Calculated properties

formula, symmetry, functional, remark, formation energy per atom [eV/atom], measured
Li3SbS4, P-43m, GGA-PBEsol, -, -0.83, -
BaTiO3, P21/m, r2SCAN meta-GGA, -, -3.34, BaTiO3 (P4mm): formation enthalpy -1659.8 kJ/mol (298 K)
Sn3S5Se, R3, rVV10, -, -0.46, -
ordered Ba0.75Sr0.25, Cmmm, r2SCAN+SOC, -, 0.00, -
InGa3AlSb5, R3m, PET-OMat-S (machine-learned potential), -, -0.12, -
KBaAs, F-43m, RPA@r2SCAN, -, -0.92, -
BaGa2Sn3, P6/mmm, r2SCAN+SOC, -, -0.20, -
KGaS2, I4/mcm, vdW-DF, doubtful: it includes the strain energy of another functional's geometry, -1.20, -
ZnSnS3, R-3, rVV10, -, -0.58, -
Hf3S3SeTe2, P31m, optB88-vdW, -, -1.50, -
ordered BaFeRhSb0.5As1.5, C2, r2SCAN+rVV10, -, -0.61, -
HfReSe2Te2, P-6m2, BEEF-vdW, -, -0.27, -